First-principles data

Calculations on nickel iron sulfide (Ni2FeS3) in P-62m, No. 189 with r2SCAN meta-GGA yield a volume of 14.4 Å³ per atom.
With HSE06 hybrid DFT, we obtain for ScTa3O6 in P6322 a volume of 11.8 Å³ per atom.
Calculations on BONH2 in P212121, No. 19 with r2SCAN meta-GGA yield a volume of 6.1 Å³ per atom.
With r2SCAN meta-GGA, we obtain for Zr2B2N in P-6m2, No. 187 a volume of 11.2 Å³ per atom.